formula & space group & case & theory & remark & result \\
\hline
NiAl & Pm-3m & V migration by the vacancy mechanism, on Al's site, paired with a vacancy of Al & RPBE on r2SCAN geometries & - & magnetic moment of V at the transition state 1.23 μB \\
reaction Ru(dmpd)2* → Ru(dmpd)* + dmpd* on Ru(0001) precovered with 3.8 NH per nm² & - & 1.59 nm² cell, dmpd: 2,4-dimethylpentadienyl & harmonic transition-state theory on RPBE//rev-vdW-DF2 & the path may rise further; only an estimate, as no saddle converged; may be too fast, as any rise to the separated fragments isn't counted; the reactant is unbound in this method, so this means little & 200 °C forward rate constant, log10(k/s⁻¹) 5.0; 300 °C forward rate constant, log10(k/s⁻¹) 6.2; 400 °C forward rate constant, log10(k/s⁻¹) 7.1 \\
Si₂Ge≡Si• centre near the HfO$_2$/SiO$_2$/Si$_{0.5}$Ge$_{0.5}$(001) interface, Si$_{0.5}$Ge$_{0.5}$ pseudomorphically strained to Si & - & 0.6 Å into the Si0.5Ge0.5 from interface 4, the lower (001) face of Si0.5Ge0.5 against SiO2, total charge +1, reaction: Si-H + H on an anion → bare Si + H2 & r2SCAN meta-GGA & one path at one site in one model; the reactants have a lower arrangement; only H's modes are counted; the same calculation in HSE06 missed its lab check & vibrational zero-point term in the forward activation barrier for ¹H -0.142 eV; change in forward barrier height due to zero-point energy, deuterated -0.101 eV; zero-point contribution to the barrier of the back reaction with hydrogen 0.013 eV; ΔZPE of the reverse barrier with deuterium 0.009 eV; reaction ZPE change, products minus reactants, with ¹H -0.156 eV; ΔZPE of reaction for D -0.110 eV \\
a bilayer of SnSSe (Se-Sn-S from the bottom) on SnS2 in AbC AcB stacking & - & sites lettered from the bottom, anions in capitals, strained to a common lattice & optB86b-vdW & not checked against measurements & valence band edge referenced to the upper vacuum level -6.337 eV; conduction band minimum relative to the top vacuum level -5.716 eV \\
2H-AlN & - & Y-vacancy pair (Y$_{\mathrm{Al}}$–V$_{\mathrm{N}}$), lowest-energy structure taken separately for each charge & r2SCAN meta-GGA & the spin is unsure; not checked against measurements & ΔV$_{rel}$ (q = -1, E$_F$ = E$_V$) 11.5 Å³; relaxation volume of the defect with charge -1, electron chemical potential at the CBM 4.7 Å³; ∂E^f/∂ε$_{biax}$, (001) plane, tensile ε > 0, q = -1, E$_F$ = VBM -361 meV/%; strain derivative of the defect formation energy for uniaxial stress along [100] (tensile strain positive), charge state -1, E$_F$ at the VBM, minimum over defect orientations -155 meV/%; max ∂E$_{form}$/∂ε for [100] uniaxial stress, tension positive, maximum taken over orientations, charge state q = -1, ε$_F$ = VBM -116 meV/% \\
Cl-terminated α-cristobalite SiO$_2$(101) (4.9 Cl nm⁻²) & - & etch step (*O)SiCl3 + HCl(g) → *OH + SiCl4(g) (HCl breaking the last Si-O back bond; once the site has reacted with 2 HCl), lateral cell size: 1.63 nm² & HSE06-D3(BJ)//r2SCAN+rVV10 with a CCSD(T) cluster correction & r2SCAN+rVV10 missed its lab check on barriers & reaction barrier measured from the adsorbed initial state 1.70 eV; TS energy relative to isolated reactants 1.48 eV; reverse barrier height measured from the adsorbed product state 1.32 eV; overall activation energy (maximum energy rise from any state to any later state, desorption included) 1.70 eV \\
amorphous Ta$_2$O$_5$ bearing 4.7 OH groups per square nanometer & - & surface O atom (bonded to H and Ta, and to Al of the adsorbate; 1.0 Å below the adsorbate-free surface's top heavy atom) beside the adsorbed product of the step O-H* + AlMe2(OiPr) → O-AlMe(OiPr)* + CH4, coverage 0.79 × 10¹⁴ cm⁻² & r2SCAN ΔSCF on r2SCAN+rVV10 geometries & its lab check passed, but had no case like this; one small patch, and a learned potential made the glass; the surface is metastable, as it has a lower form; the product may have lower forms & O 1s core-level binding energy (CLBE, from the surface's pre-adsorption vacuum level, aligned to one measured peak) 536.99 eV; ΔBE(O 1s) vs. the substrate peak 1.75 eV; initial-state term of ΔE$_B$(O 1s) relative to the substrate line 0.38 eV; ΔBE_final(O 1s) vs. substrate peak 1.37 eV \\
SiH$_3$I* → SiH$_3$* + I* on the Si/Ti-terminated C54-TiSi$_2$(131) surface (lattice parameters a < b < c) & - & - & RPBE//rev-vdW-DF2 & it probably has a faster way to split; no saddle, as the path falls straight to the products & ΔE$_{max}$ of the proposed path vs. adsorbed reactant 0.08 eV; energy of the highest point on the proposed path relative to the gas-phase reactant -0.72 eV \\